Calculated properties

Q: What does DFT (r2SCAN) give for Si5Ge2CSn2 in Imm2 (P = 6 GPa)?
A: The total DOS at the Fermi energy is 0.123 states/eV per atom.

Task: estimate the DFT (LDA) result for Pd2Cu2InGa in P-6m2.
Answer: total DOS at the Fermi energy 0.377 states/eV per atom

Task: estimate the DFT (LDA) result for RuNiAl2 in P4/mmm (+3.6% uniaxial strain along [001], other dimensions held).
Answer: total DOS at the Fermi energy 0.353 states/eV per atom, Fermi velocity averaged over the Fermi surface 5.389 10⁵ m/s, E_strain 15.80 meV atom⁻¹ and tension-positive uniaxial stress 11.07 GPa

Task: estimate the DFT-PBE result for RuCoTiSi6 in I4mm.
Answer: total DOS at the Fermi energy 0.450 states/eV per atom